Calculated properties

Task: estimate the r²SCAN with spin-orbit coupling result for triclinic RuSi$_4$P$_4$ (P1, No. 1).
Answer: valence-band-edge spin splitting calculated with r²SCAN 0.000 meV, Rashba parameter at the VBM (r2SCAN) 0.06 eV Å, proportion of spin along one axis at the top of the valence band (r2SCAN meta-GGA) 97 %, r²SCAN-calculated overall uniaxial share of spin polarisation at the valence band edge 97 % and conduction-band-edge spin splitting calculated with r²SCAN 12 meV